Calculated properties

cubic scandium(III) oxide (#206), barium dopant on a scandium site, site 8a, first coordination shell 6 × O, average site–O distance 2.12 Å | DFT-r2SCAN | d_NN(Ba–O) at q = +1 2.46 Å | Ba dopant offset from the lattice site at q = +1 0.50 Å | d_NN(Ba–O) at q = 0 2.44 Å | Ba dopant offset from the lattice site at q = 0 0.49 Å | d_NN(Ba–O) at q = -1 2.45 Å | Ba dopant offset from the lattice site at q = -1 0.47 Å